Within r2SCAN+rVV10, triclinic CuC$_3$N$_7$H$_4$ (P$\bar{1}$) is found to have an elastic tensor component C$_{11}$ of 42.0 GPa, an elastic tensor component C$_{12}$ of 10.7 GPa, an elastic tensor component C$_{13}$ of 15.6 GPa, an elastic tensor component C$_{22}$ of 23.3 GPa, an elastic tensor component C$_{23}$ of 9.5 GPa and an elastic tensor component C$_{33}$ of 55.1 GPa. maricite-type AgMnO$_4$V was studied in r2SCAN+U, where its elastic tensor component C$_{44}$ equals 25.9 GPa, its elastic tensor component C$_{55}$ equals 39.1 GPa and its elastic tensor component C$_{66}$ equals 33.0 GPa. Within r2SCAN meta-GGA, LiHSeO3 (P212121) is found to have an elastic tensor component C$_{11}$ of 28.7 GPa, an elastic tensor component C$_{12}$ of 18.4 GPa, an elastic tensor component C$_{13}$ of 10.8 GPa, an elastic tensor component C$_{22}$ of 45.9 GPa, an elastic tensor component C$_{23}$ of 12.6 GPa and an elastic tensor component C$_{33}$ of 64.2 GPa. triclinic ordered W$_{0.5}$Mo$_{0.5}$ (P$\bar{1}$) was studied in r2SCAN meta-GGA, where its elastic tensor component C$_{24}$ equals -0.1 GPa, its elastic tensor component C$_{25}$ equals -0.3 GPa, its elastic tensor component C$_{26}$ equals -8.2 GPa, its elastic tensor component C$_{34}$ equals -0.3 GPa, its elastic tensor component C$_{35}$ equals 0.5 GPa and its elastic tensor component C$_{36}$ equals -17.8 GPa. orthorhombic Ag$_3$CuLa$_2$ (Pmm2) was studied in r2SCAN meta-GGA, where its elastic tensor component C$_{44}$ equals 11.1 GPa, its elastic tensor component C$_{55}$ equals 18.6 GPa and its elastic tensor component C$_{66}$ equals 19.9 GPa. Within r2SCAN meta-GGA, tetragonal CaPd$_2$Si$_2$ (I4/mmm) is found to have an elastic tensor component C$_{11}$ of 171 GPa, an elastic tensor component C$_{12}$ of 66.4 GPa, an elastic tensor component C$_{13}$ of 94.1 GPa, an elastic tensor component C$_{33}$ of 188 GPa, an elastic tensor component C$_{44}$ of 56.5 GPa and an elastic tensor component C$_{66}$ of 33.7 GPa. Within r2SCAN+rVV10, monoclinic F$_4$H$_6$N$_2$Sn (P2$_1$/c) is found to have an elastic tensor component C$_{46}$ of -4.8 GPa. tetragonal AgAl$_2$LiSe$_4$ (I$\bar{4}$) was studied in r2SCAN meta-GGA, where its elastic tensor component C$_{11}$ equals 67.1 GPa, its elastic tensor component C$_{12}$ equals 36.4 GPa, its elastic tensor component C$_{13}$ equals 41.9 GPa, its elastic tensor component C$_{33}$ equals 61.6 GPa, its elastic tensor component C$_{44}$ equals 27.3 GPa and its elastic tensor component C$_{66}$ equals 24.3 GPa. monoclinic C$_{14}$H$_{14}$CdN$_6$O$_3$S$_2$ (C2/c) was studied in r2SCAN+rVV10, where its elastic tensor component C$_{46}$ equals -5.3 GPa. Within r2SCAN meta-GGA, VCr5 (Cmmm) is found to have an elastic tensor component C$_{44}$ of 82.7 GPa, an elastic tensor component C$_{55}$ of 86.2 GPa and an elastic tensor component C$_{66}$ of 126 GPa. Within r2SCAN meta-GGA, hexagonal Ge$_2$Sc$_3$Zn$_4$ (P$\bar{6}$2m) is found to have an elastic tensor component C$_{11}$ of 174 GPa, an elastic tensor component C$_{12}$ of 46.4 GPa, an elastic tensor component C$_{13}$ of 66.8 GPa, an elastic tensor component C$_{33}$ of 172 GPa and an elastic tensor component C$_{44}$ of 90.6 GPa. Within r2SCAN meta-GGA, tetragonal GaRh$_2$Si (P4/mmm) is found to have an elastic tensor component C$_{11}$ of 397 GPa, an elastic tensor component C$_{12}$ of 99.4 GPa, an elastic tensor component C$_{13}$ of 151 GPa, an elastic tensor component C$_{33}$ of 287 GPa, an elastic tensor component C$_{44}$ of 17.3 GPa and an elastic tensor component C$_{66}$ of 39.2 GPa.